Computed values

[r2SCAN meta-GGA] MgTi4S8 (R-3m): ρλ product along the least favorable axis = 112 ×10⁻¹⁶ Ω m², transport spin polarization P_t = 18 %
[r2SCAN meta-GGA] Ca2Pt3In5 (Cmc2_1, #36): ρλ product along the least favorable axis = 43.6 ×10⁻¹⁶ Ω m²
[r²SCAN+U] CuPdRh2O6 (Cmmm, #65): ρλ product along the least favorable axis = 161 ×10⁻¹⁶ Ω m², transport spin polarization P_t = -10 %
[r2SCAN meta-GGA] CaRh2Zn2B (P4/mmm, #123): ρλ product along the least favorable axis = 16.6 ×10⁻¹⁶ Ω m²
[r2SCAN meta-GGA] Ba2Zn4InSi3 (P-4m2, #115): ρλ product along the least favorable axis = 156 ×10⁻¹⁶ Ω m²
[r2SCAN meta-GGA] Ag6GaAl5 (C2/m, #12): ρλ product along the least favorable axis = 14.4 ×10⁻¹⁶ Ω m²
[r2SCAN meta-GGA] CaPd3In5 (Cmcm, #63): ρλ product along the least favorable axis = 36.7 ×10⁻¹⁶ Ω m²
[r2SCAN meta-GGA] Pd2Pt5Si3 (Cmc2_1, #36): ρλ product along the least favorable axis = 29.7 ×10⁻¹⁶ Ω m²
[r2SCAN meta-GGA] WMo2 (C2/m, #12): ρλ product along the least favorable axis = 7.87 ×10⁻¹⁶ Ω m²
[r2SCAN meta-GGA] PdGa2 (Cmce, #64): ρλ product along the least favorable axis = 18.0 ×10⁻¹⁶ Ω m²
[r2SCAN meta-GGA] SmRu2Si2 (I4/mmm): ρλ product along the least favorable axis = 17.3 ×10⁻¹⁶ Ω m²
[r2SCAN meta-GGA] CrRh (C2/m, #12): ρλ product along the least favorable axis = 18.2 ×10⁻¹⁶ Ω m²